{"compound": "Sr3GaP3", "space_group": "Cmce", "system": "temperature: 300", "method": "Boltzmann equation in PET-MAD, on a structure that the potential relaxed and DFT didn't", "Tr(κ_L)/3 at 300 K (BTE, ML interatomic potential) [W/mK]": 2.03, "directionally averaged lattice thermal conductivity κ_L of the isotopically pure crystal at 300 K from the phonon BTE with an ML potential [W/mK]": 2.03, "mean ratio of phonon linewidth to phonon frequency at 300 K from the Boltzmann equation with MLIP force constants [%]": 2.44, "MLIP-BTE fraction of phonon thermal conductivity arising from intermode tunneling at 300 K [%]": 10.99, "relative contribution of four-phonon processes to the scattering of heat-carrying modes at 300 K, from the Boltzmann transport equation with a machine-learned potential [%]": 6.7, "phonon MFP at 50% of cumulative κ_L at 300 K from the Boltzmann transport equation with an MLIP [nm]": 38.9}
{"compound": "pirquitasite (Ag2ZnSnS4)", "space_group": "I-4", "system": "temperature: 300, grain: 20", "method": "Boltzmann equation in PET-MAD, on a structure that the potential relaxed and DFT didn't", "Tr(κ_L)/3 at 300 K (BTE, ML interatomic potential) [W/mK]": 0.70, "lattice thermal conductivity along the most conductive direction at 300 K from the Boltzmann transport equation with a machine-learned potential [W/mK]": 0.73, "min. principal κ_L (300 K, BTE, MLIP) [W/mK]": 0.65, "ratio of κ_L along the most conductive direction to that along the least conductive at 300 K (Boltzmann transport, ML interatomic potential)": 1.12, "directionally averaged lattice thermal conductivity κ_L of the isotopically pure crystal at 300 K from the phonon BTE with an ML potential [W/mK]": 0.71, "mean ratio of phonon linewidth to phonon frequency at 300 K from the Boltzmann equation with MLIP force constants [%]": 4.37}
{"compound": "MgAl2O4", "space_group": "R3m", "system": "temperature: 300", "observed": "MgAl2O4 (spinel, Fd-3m): thermal conductivity = 14.6 W/(m K) (300 K)", "method": "Boltzmann equation in PET-MAD, on a structure that the potential relaxed and DFT didn't", "Tr(κ_L)/3 at 300 K (BTE, ML interatomic potential) [W/mK]": 24.54, "lattice thermal conductivity along the most conductive direction at 300 K from the Boltzmann transport equation with a machine-learned potential [W/mK]": 28.40, "min. principal κ_L (300 K, BTE, MLIP) [W/mK]": 22.61, "ratio of κ_L along the most conductive direction to that along the least conductive at 300 K (Boltzmann transport, ML interatomic potential)": 1.26, "directionally averaged lattice thermal conductivity κ_L of the isotopically pure crystal at 300 K from the phonon BTE with an ML potential [W/mK]": 24.77, "mean ratio of phonon linewidth to phonon frequency at 300 K from the Boltzmann equation with MLIP force constants [%]": 0.84}
{"compound": "ZrOTe", "space_group": "P4/nmm", "system": "temperature: 300", "method": "Boltzmann equation in PET-MAD, on a structure that the potential relaxed and DFT didn't", "Tr(κ_L)/3 at 300 K (BTE, ML interatomic potential) [W/mK]": 8.72, "lattice thermal conductivity along the most conductive direction at 300 K from the Boltzmann transport equation with a machine-learned potential [W/mK]": 12.59, "min. principal κ_L (300 K, BTE, MLIP) [W/mK]": 0.97, "ratio of κ_L along the most conductive direction to that along the least conductive at 300 K (Boltzmann transport, ML interatomic potential)": 12.92, "directionally averaged lattice thermal conductivity κ_L of the isotopically pure crystal at 300 K from the phonon BTE with an ML potential [W/mK]": 8.87, "mean ratio of phonon linewidth to phonon frequency at 300 K from the Boltzmann equation with MLIP force constants [%]": 2.05}
{"compound": "BaTi(PO4)2", "space_group": "C2/c", "system": "temperature: 300", "method": "Boltzmann equation in PET-MAD, on a structure that the potential relaxed and DFT didn't", "Tr(κ_L)/3 at 300 K (BTE, ML interatomic potential) [W/mK]": 1.51, "lattice thermal conductivity along the most conductive direction at 300 K from the Boltzmann transport equation with a machine-learned potential [W/mK]": 2.44, "min. principal κ_L (300 K, BTE, MLIP) [W/mK]": 0.83, "ratio of κ_L along the most conductive direction to that along the least conductive at 300 K (Boltzmann transport, ML interatomic potential)": 2.94, "directionally averaged lattice thermal conductivity κ_L of the isotopically pure crystal at 300 K from the phonon BTE with an ML potential [W/mK]": 1.52, "MLIP-BTE fraction of phonon thermal conductivity arising from intermode tunneling at 300 K [%]": 29.74}
{"compound": "CsCu3O2", "space_group": "P-3m1", "system": "temperature: 300", "method": "Boltzmann equation in PET-MAD, on a structure that the potential relaxed and DFT didn't", "Tr(κ_L)/3 at 300 K (BTE, ML interatomic potential) [W/mK]": 1.30, "lattice thermal conductivity along the most conductive direction at 300 K from the Boltzmann transport equation with a machine-learned potential [W/mK]": 1.64, "min. principal κ_L (300 K, BTE, MLIP) [W/mK]": 0.63, "ratio of κ_L along the most conductive direction to that along the least conductive at 300 K (Boltzmann transport, ML interatomic potential)": 2.61, "directionally averaged lattice thermal conductivity κ_L of the isotopically pure crystal at 300 K from the phonon BTE with an ML potential [W/mK]": 1.31, "mean ratio of phonon linewidth to phonon frequency at 300 K from the Boltzmann equation with MLIP force constants [%]": 3.51}
{"compound": "MgAlSiN3", "space_group": "Cc", "system": "temperature: 300", "method": "Boltzmann equation in PET-MAD, on a structure that the potential relaxed and DFT didn't", "Tr(κ_L)/3 at 300 K (BTE, ML interatomic potential) [W/mK]": 69.89, "lattice thermal conductivity along the most conductive direction at 300 K from the Boltzmann transport equation with a machine-learned potential [W/mK]": 76.64, "min. principal κ_L (300 K, BTE, MLIP) [W/mK]": 62.66, "ratio of κ_L along the most conductive direction to that along the least conductive at 300 K (Boltzmann transport, ML interatomic potential)": 1.22, "directionally averaged lattice thermal conductivity κ_L of the isotopically pure crystal at 300 K from the phonon BTE with an ML potential [W/mK]": 72.96, "mean ratio of phonon linewidth to phonon frequency at 300 K from the Boltzmann equation with MLIP force constants [%]": 0.35}
{"compound": "K3Ni2O4", "space_group": "Cmcm", "system": "temperature: 300", "method": "Boltzmann equation in PET-OMat, on a structure that the potential relaxed and DFT didn't", "remark": "without scattering by spins", "Tr(κ_L)/3 at 300 K (BTE, ML interatomic potential) [W/mK]": 2.72, "lattice thermal conductivity along the most conductive direction at 300 K from the Boltzmann transport equation with a machine-learned potential [W/mK]": 4.30, "min. principal κ_L (300 K, BTE, MLIP) [W/mK]": 1.63, "ratio of κ_L along the most conductive direction to that along the least conductive at 300 K (Boltzmann transport, ML interatomic potential)": 2.63, "directionally averaged lattice thermal conductivity κ_L of the isotopically pure crystal at 300 K from the phonon BTE with an ML potential [W/mK]": 2.76, "κ_lat (a axis, 300 K, MLIP-BTE) [W/mK]": 2.24}
{"compound": "BeGeSbP", "space_group": "Cc", "system": "temperature: 300, grain: 20", "method": "Boltzmann equation in PET-MAD, on a structure that the potential relaxed and DFT didn't", "Tr(κ_L)/3 at 300 K (BTE, ML interatomic potential) [W/mK]": 29.97, "lattice thermal conductivity along the most conductive direction at 300 K from the Boltzmann transport equation with a machine-learned potential [W/mK]": 32.16, "min. principal κ_L (300 K, BTE, MLIP) [W/mK]": 28.76, "ratio of κ_L along the most conductive direction to that along the least conductive at 300 K (Boltzmann transport, ML interatomic potential)": 1.12, "directionally averaged lattice thermal conductivity κ_L of the isotopically pure crystal at 300 K from the phonon BTE with an ML potential [W/mK]": 31.87, "mean ratio of phonon linewidth to phonon frequency at 300 K from the Boltzmann equation with MLIP force constants [%]": 0.44}
{"compound": "Sm2C3N6", "space_group": "R-3c", "system": "temperature: 300", "method": "Boltzmann equation in PET-OMat, on a structure that the potential relaxed and DFT didn't", "Tr(κ_L)/3 at 300 K (BTE, ML interatomic potential) [W/mK]": 2.26, "lattice thermal conductivity along the most conductive direction at 300 K from the Boltzmann transport equation with a machine-learned potential [W/mK]": 2.57, "min. principal κ_L (300 K, BTE, MLIP) [W/mK]": 2.11, "ratio of κ_L along the most conductive direction to that along the least conductive at 300 K (Boltzmann transport, ML interatomic potential)": 1.22, "directionally averaged lattice thermal conductivity κ_L of the isotopically pure crystal at 300 K from the phonon BTE with an ML potential [W/mK]": 2.33, "mean ratio of phonon linewidth to phonon frequency at 300 K from the Boltzmann equation with MLIP force constants [%]": 4.77}
{"compound": "CaV3O8", "space_group": "P2_1/m", "system": "temperature: 300", "method": "Boltzmann equation in PET-OMat, on a structure that the potential relaxed and DFT didn't", "remark": "without scattering by spins", "Tr(κ_L)/3 at 300 K (BTE, ML interatomic potential) [W/mK]": 2.24, "lattice thermal conductivity along the most conductive direction at 300 K from the Boltzmann transport equation with a machine-learned potential [W/mK]": 3.37, "min. principal κ_L (300 K, BTE, MLIP) [W/mK]": 1.21, "ratio of κ_L along the most conductive direction to that along the least conductive at 300 K (Boltzmann transport, ML interatomic potential)": 2.79, "directionally averaged lattice thermal conductivity κ_L of the isotopically pure crystal at 300 K from the phonon BTE with an ML potential [W/mK]": 2.24, "κ_lat (a axis, 300 K, MLIP-BTE) [W/mK]": 1.26}
{"compound": "MgB4", "space_group": "Pnma", "system": "temperature: 300", "method": "Boltzmann equation in PET-MAD, on a structure that the potential relaxed and DFT didn't", "Tr(κ_L)/3 at 300 K (BTE, ML interatomic potential) [W/mK]": 11.42, "lattice thermal conductivity along the most conductive direction at 300 K from the Boltzmann transport equation with a machine-learned potential [W/mK]": 13.30, "min. principal κ_L (300 K, BTE, MLIP) [W/mK]": 9.22, "ratio of κ_L along the most conductive direction to that along the least conductive at 300 K (Boltzmann transport, ML interatomic potential)": 1.44, "directionally averaged lattice thermal conductivity κ_L of the isotopically pure crystal at 300 K from the phonon BTE with an ML potential [W/mK]": 12.42, "mean ratio of phonon linewidth to phonon frequency at 300 K from the Boltzmann equation with MLIP force constants [%]": 1.28}
{"compound": "Y5Pt2O12", "space_group": "C2/m", "system": "temperature: 300", "method": "Boltzmann equation in PET-OMat, on a structure that the potential relaxed and DFT didn't", "remark": "without scattering by electrons or spins; metallic, and in good metals electrons carry most of the heat; the lattice part leaves out scattering by electrons, so may be too high", "Tr(κ_L)/3 at 300 K (BTE, ML interatomic potential) [W/mK]": 7.07, "lattice thermal conductivity along the most conductive direction at 300 K from the Boltzmann transport equation with a machine-learned potential [W/mK]": 9.71, "min. principal κ_L (300 K, BTE, MLIP) [W/mK]": 5.15, "ratio of κ_L along the most conductive direction to that along the least conductive at 300 K (Boltzmann transport, ML interatomic potential)": 1.88, "directionally averaged lattice thermal conductivity κ_L of the isotopically pure crystal at 300 K from the phonon BTE with an ML potential [W/mK]": 7.08, "κ_lat (a axis, 300 K, MLIP-BTE) [W/mK]": 6.16}
{"compound": "CoSb3", "space_group": "Im-3", "system": "temperature: 300", "observed": "thermal conductivity = 5 W/(m K) (skutterudite, 300 K)", "method": "Boltzmann equation in PET-MAD, on a structure that the potential relaxed and DFT didn't", "Tr(κ_L)/3 at 300 K (BTE, ML interatomic potential) [W/mK]": 11.39, "lattice thermal conductivity along the most conductive direction at 300 K from the Boltzmann transport equation with a machine-learned potential [W/mK]": 11.39, "min. principal κ_L (300 K, BTE, MLIP) [W/mK]": 11.39, "ratio of κ_L along the most conductive direction to that along the least conductive at 300 K (Boltzmann transport, ML interatomic potential)": 1.00, "directionally averaged lattice thermal conductivity κ_L of the isotopically pure crystal at 300 K from the phonon BTE with an ML potential [W/mK]": 11.49, "mean ratio of phonon linewidth to phonon frequency at 300 K from the Boltzmann equation with MLIP force constants [%]": 0.43}
{"compound": "Sc2GeTe4", "space_group": "C2/m", "system": "temperature: 300", "method": "Boltzmann equation in PET-MAD, on a structure that the potential relaxed and DFT didn't", "Tr(κ_L)/3 at 300 K (BTE, ML interatomic potential) [W/mK]": 1.06, "lattice thermal conductivity along the most conductive direction at 300 K from the Boltzmann transport equation with a machine-learned potential [W/mK]": 1.26, "min. principal κ_L (300 K, BTE, MLIP) [W/mK]": 0.90, "ratio of κ_L along the most conductive direction to that along the least conductive at 300 K (Boltzmann transport, ML interatomic potential)": 1.40, "directionally averaged lattice thermal conductivity κ_L of the isotopically pure crystal at 300 K from the phonon BTE with an ML potential [W/mK]": 1.07, "mean ratio of phonon linewidth to phonon frequency at 300 K from the Boltzmann equation with MLIP force constants [%]": 4.24}
{"compound": "MnBO3", "space_group": "C2/c", "system": "temperature: 300", "method": "Boltzmann equation in PET-OMat, on a structure that the potential relaxed and DFT didn't", "remark": "without scattering by spins", "Tr(κ_L)/3 at 300 K (BTE, ML interatomic potential) [W/mK]": 12.25, "lattice thermal conductivity along the most conductive direction at 300 K from the Boltzmann transport equation with a machine-learned potential [W/mK]": 16.12, "min. principal κ_L (300 K, BTE, MLIP) [W/mK]": 6.74, "ratio of κ_L along the most conductive direction to that along the least conductive at 300 K (Boltzmann transport, ML interatomic potential)": 2.39, "directionally averaged lattice thermal conductivity κ_L of the isotopically pure crystal at 300 K from the phonon BTE with an ML potential [W/mK]": 12.34, "κ_lat (a axis, 300 K, MLIP-BTE) [W/mK]": 9.91}
{"compound": "CuGa3As2Te2", "space_group": "P-4m2", "system": "temperature: 300", "method": "Boltzmann equation in PET-MAD, on a structure that the potential relaxed and DFT didn't", "Tr(κ_L)/3 at 300 K (BTE, ML interatomic potential) [W/mK]": 12.91, "lattice thermal conductivity along the most conductive direction at 300 K from the Boltzmann transport equation with a machine-learned potential [W/mK]": 14.57, "min. principal κ_L (300 K, BTE, MLIP) [W/mK]": 9.59, "ratio of κ_L along the most conductive direction to that along the least conductive at 300 K (Boltzmann transport, ML interatomic potential)": 1.52, "directionally averaged lattice thermal conductivity κ_L of the isotopically pure crystal at 300 K from the phonon BTE with an ML potential [W/mK]": 13.24, "mean ratio of phonon linewidth to phonon frequency at 300 K from the Boltzmann equation with MLIP force constants [%]": 0.70}
{"compound": "AgZnInTe3", "space_group": "I-42d", "system": "temperature: 300", "method": "Boltzmann equation in PET-MAD, on a structure that the potential relaxed and DFT didn't", "Tr(κ_L)/3 at 300 K (BTE, ML interatomic potential) [W/mK]": 2.04, "directionally averaged lattice thermal conductivity κ_L of the isotopically pure crystal at 300 K from the phonon BTE with an ML potential [W/mK]": 2.06, "mean ratio of phonon linewidth to phonon frequency at 300 K from the Boltzmann equation with MLIP force constants [%]": 2.52, "MLIP-BTE fraction of phonon thermal conductivity arising from intermode tunneling at 300 K [%]": 6.98, "relative contribution of four-phonon processes to the scattering of heat-carrying modes at 300 K, from the Boltzmann transport equation with a machine-learned potential [%]": 19.6, "phonon MFP at 50% of cumulative κ_L at 300 K from the Boltzmann transport equation with an MLIP [nm]": 85.0}
{"compound": "chalcopyrite CdSnAs2", "space_group": "I-42d", "system": "temperature: 300", "observed": "thermal conductivity = 4 W/(m K) (chalcopyrite, 300 K)", "method": "Boltzmann equation in PET-MAD, on a structure that the potential relaxed and DFT didn't", "remark": "without scattering by electrons", "Tr(κ_L)/3 at 300 K (BTE, ML interatomic potential) [W/mK]": 10.05, "lattice thermal conductivity along the most conductive direction at 300 K from the Boltzmann transport equation with a machine-learned potential [W/mK]": 10.07, "min. principal κ_L (300 K, BTE, MLIP) [W/mK]": 10.04, "ratio of κ_L along the most conductive direction to that along the least conductive at 300 K (Boltzmann transport, ML interatomic potential)": 1.00, "directionally averaged lattice thermal conductivity κ_L of the isotopically pure crystal at 300 K from the phonon BTE with an ML potential [W/mK]": 10.20, "κ_lat (a axis, 300 K, MLIP-BTE) [W/mK]": 10.04}
{"compound": "MgZn2(AsO4)2", "space_group": "P21/c", "system": "temperature: 300", "method": "Boltzmann equation in PET-MAD, on a structure that the potential relaxed and DFT didn't", "Tr(κ_L)/3 at 300 K (BTE, ML interatomic potential) [W/mK]": 1.84, "lattice thermal conductivity along the most conductive direction at 300 K from the Boltzmann transport equation with a machine-learned potential [W/mK]": 2.26, "min. principal κ_L (300 K, BTE, MLIP) [W/mK]": 1.59, "ratio of κ_L along the most conductive direction to that along the least conductive at 300 K (Boltzmann transport, ML interatomic potential)": 1.42, "directionally averaged lattice thermal conductivity κ_L of the isotopically pure crystal at 300 K from the phonon BTE with an ML potential [W/mK]": 1.85, "mean ratio of phonon linewidth to phonon frequency at 300 K from the Boltzmann equation with MLIP force constants [%]": 3.56}
{"compound": "Ni2GeO4", "space_group": "Fd-3m", "system": "temperature: 300", "method": "Boltzmann equation in PET-OMat, on a structure that the potential relaxed and DFT didn't", "remark": "without scattering by spins", "Tr(κ_L)/3 at 300 K (BTE, ML interatomic potential) [W/mK]": 28.22, "lattice thermal conductivity along the most conductive direction at 300 K from the Boltzmann transport equation with a machine-learned potential [W/mK]": 28.22, "min. principal κ_L (300 K, BTE, MLIP) [W/mK]": 28.22, "ratio of κ_L along the most conductive direction to that along the least conductive at 300 K (Boltzmann transport, ML interatomic potential)": 1.00, "directionally averaged lattice thermal conductivity κ_L of the isotopically pure crystal at 300 K from the phonon BTE with an ML potential [W/mK]": 29.49, "κ_lat (a axis, 300 K, MLIP-BTE) [W/mK]": 28.22}
{"compound": "ZnMnSnO4", "space_group": "P4_122", "system": "temperature: 300", "method": "Boltzmann equation in PET-OMat, on a structure that the potential relaxed and DFT didn't", "remark": "without scattering by spins", "Tr(κ_L)/3 at 300 K (BTE, ML interatomic potential) [W/mK]": 4.29, "lattice thermal conductivity along the most conductive direction at 300 K from the Boltzmann transport equation with a machine-learned potential [W/mK]": 4.97, "min. principal κ_L (300 K, BTE, MLIP) [W/mK]": 3.95, "ratio of κ_L along the most conductive direction to that along the least conductive at 300 K (Boltzmann transport, ML interatomic potential)": 1.26, "directionally averaged lattice thermal conductivity κ_L of the isotopically pure crystal at 300 K from the phonon BTE with an ML potential [W/mK]": 4.31, "κ_lat (a axis, 300 K, MLIP-BTE) [W/mK]": 3.95}
{"compound": "CuZn2GaTe4", "space_group": "I-42m", "system": "temperature: 300", "method": "Boltzmann equation in PET-MAD, on a structure that the potential relaxed and DFT didn't", "Tr(κ_L)/3 at 300 K (BTE, ML interatomic potential) [W/mK]": 12.75, "lattice thermal conductivity along the most conductive direction at 300 K from the Boltzmann transport equation with a machine-learned potential [W/mK]": 13.24, "min. principal κ_L (300 K, BTE, MLIP) [W/mK]": 12.51, "ratio of κ_L along the most conductive direction to that along the least conductive at 300 K (Boltzmann transport, ML interatomic potential)": 1.06, "directionally averaged lattice thermal conductivity κ_L of the isotopically pure crystal at 300 K from the phonon BTE with an ML potential [W/mK]": 13.11, "mean ratio of phonon linewidth to phonon frequency at 300 K from the Boltzmann equation with MLIP force constants [%]": 1.04}
{"compound": "Ga2CS", "space_group": "I-42d", "system": "temperature: 300", "method": "Boltzmann equation in PET-MAD, on a structure that the potential relaxed and DFT didn't", "Tr(κ_L)/3 at 300 K (BTE, ML interatomic potential) [W/mK]": 21.75, "lattice thermal conductivity along the most conductive direction at 300 K from the Boltzmann transport equation with a machine-learned potential [W/mK]": 25.85, "min. principal κ_L (300 K, BTE, MLIP) [W/mK]": 19.70, "ratio of κ_L along the most conductive direction to that along the least conductive at 300 K (Boltzmann transport, ML interatomic potential)": 1.31, "directionally averaged lattice thermal conductivity κ_L of the isotopically pure crystal at 300 K from the phonon BTE with an ML potential [W/mK]": 22.36, "mean ratio of phonon linewidth to phonon frequency at 300 K from the Boltzmann equation with MLIP force constants [%]": 0.61}